{"formula": "YRu3Si2", "sg": "P6/mmm", "xc": "r2SCAN meta-GGA", "net spin moment [Bohr magnetons per atom]": 0.2}
{"formula": "SrBiMn2O6", "sg": "Cm", "xc": "r2SCAN+U", "net spin moment [Bohr magnetons per atom]": 0.7}
{"formula": "V8Ga2Al", "sg": "C2/m", "xc": "r2SCAN meta-GGA", "net spin moment [Bohr magnetons per atom]": 0.0}
{"formula": "PtNi6Fe2", "sg": "C2/m, monoclinic", "xc": "r2SCAN meta-GGA", "net spin moment [Bohr magnetons per atom]": 1.2}
{"formula": "Fe2AsSe3", "sg": "Pm, monoclinic", "xc": "r2SCAN meta-GGA", "net spin moment [Bohr magnetons per atom]": 0.0}
{"formula": "AlNi2Y5", "sg": "I4/mcm, tetragonal", "xc": "r2SCAN meta-GGA", "net spin moment [Bohr magnetons per atom]": 0.1}
{"formula": "Rb2MoBr2F4", "sg": "I4/mmm", "xc": "r2SCAN+U+rVV10", "net spin moment [Bohr magnetons per atom]": 0.2}
{"formula": "Np2NiLiS5", "sg": "Cmc2_1, orthorhombic", "xc": "r2SCAN meta-GGA", "net spin moment [Bohr magnetons per atom]": 0.6}
{"formula": "Pd8Cu2Ag", "sg": "C2/m", "xc": "r2SCAN meta-GGA", "net spin moment [Bohr magnetons per atom]": 0.1}
{"formula": "OsKCsBr6", "sg": "C2, monoclinic", "xc": "r2SCAN+rVV10", "net spin moment [Bohr magnetons per atom]": 0.0}
{"formula": "UTl3Ge2Se6", "sg": "C2/m, monoclinic", "xc": "r2SCAN+rVV10", "net spin moment [Bohr magnetons per atom]": 0.0}
{"formula": "MnBiGeO5", "sg": "C2/c, monoclinic", "xc": "r2SCAN+U", "net spin moment [Bohr magnetons per atom]": 0.0}
{"formula": "Fe2MgP2", "sg": "I4/mmm, tetragonal", "xc": "r2SCAN meta-GGA", "net spin moment [Bohr magnetons per atom]": 0.0}
{"formula": "RbFeMo2O8", "sg": "P-3m1", "xc": "r2SCAN+U", "net spin moment [Bohr magnetons per atom]": 0.0}
{"formula": "RuCs2O3", "sg": "P-62c, hexagonal", "xc": "r2SCAN+rVV10", "net spin moment [Bohr magnetons per atom]": 0.0}
{"formula": "WFeLaO6", "sg": "Pc, monoclinic", "xc": "r2SCAN+U", "net spin moment [Bohr magnetons per atom]": 0.0}
{"formula": "NiCoYGe2", "sg": "I-4m2, tetragonal", "xc": "r2SCAN meta-GGA", "net spin moment [Bohr magnetons per atom]": 0.3}
{"formula": "Zr6CuZn", "sg": "Pm-3", "xc": "r2SCAN meta-GGA", "net spin moment [Bohr magnetons per atom]": 0.1}
{"formula": "Mn2CuGa4", "sg": "I4/mmm", "xc": "r2SCAN meta-GGA", "net spin moment [Bohr magnetons per atom]": 0.9}
{"formula": "CoYAs2", "sg": "P4/nmm, tetragonal", "xc": "r2SCAN meta-GGA", "net spin moment [Bohr magnetons per atom]": 0.0}
{"formula": "Ga6Mn5", "sg": "C2/m, monoclinic", "xc": "r2SCAN meta-GGA", "net spin moment [Bohr magnetons per atom]": 0.0}
{"formula": "Al9Fe2Si4O24", "sg": "C2/m, monoclinic", "xc": "r2SCAN+U", "net spin moment [Bohr magnetons per atom]": 0.0}
{"formula": "Np2BaRb2O7", "sg": "I4/mmm, tetragonal", "xc": "r2SCAN meta-GGA", "net spin moment [Bohr magnetons per atom]": 0.0}
{"formula": "IrEuBa2O6", "sg": "C2/m, monoclinic", "xc": "r2SCAN meta-GGA", "net spin moment [Bohr magnetons per atom]": 0.4}
{"formula": "CsCoCl3·2H2O", "sg": "Pcca, orthorhombic", "xc": "r2SCAN+U", "net spin moment [Bohr magnetons per atom]": 0.0}
{"formula": "LaCa5", "sg": "P4/mmm, tetragonal", "xc": "r2SCAN meta-GGA", "net spin moment [Bohr magnetons per atom]": 0.3}
{"formula": "CsUOSe2", "sg": "P21/m", "xc": "r2SCAN+rVV10", "net spin moment [Bohr magnetons per atom]": 0.0}
{"formula": "HfPu2Tl3Se6", "sg": "C2/m, monoclinic", "xc": "r2SCAN+rVV10", "net spin moment [Bohr magnetons per atom]": 0.9}
{"formula": "RaAgF6", "sg": "R-3m", "xc": "r2SCAN meta-GGA", "net spin moment [Bohr magnetons per atom]": 0.1}
{"formula": "Au5Mn3", "sg": "C2/m, monoclinic", "xc": "r2SCAN meta-GGA", "net spin moment [Bohr magnetons per atom]": 0.0}
{"formula": "WTaTeSe3", "sg": "Pm, monoclinic", "xc": "r2SCAN+rVV10", "net spin moment [Bohr magnetons per atom]": 0.0}
{"formula": "PuTlNa2Br8", "sg": "P2/m, monoclinic", "xc": "r2SCAN+rVV10", "net spin moment [Bohr magnetons per atom]": 0.0}